Calculated properties

At the ωB97M-V//PBE0-D3(BJ) level, the gas-phase reaction Sn(OMe)4 + HF → SnF(OMe)3 + MeOH (remark: not checked against measurements; the saddle lies below the separated products; the reactants first form a complex; the barrier from the reactants' complex may be much higher) shows a one-step activation enthalpy at 298 K relative to the separated reactants of -38.5 kJ mol⁻¹, a Gibbs free energy of activation at 298 K and 1 bar (one step, relative to separated reactants) of 6 kJ mol⁻¹, a Gibbs free energy of activation at 500 K and 1 bar (one step, relative to separated reactants) of 35 kJ mol⁻¹ and a Gibbs free energy of activation at 700 K and 1 bar (one step, relative to separated reactants) of 64 kJ mol⁻¹.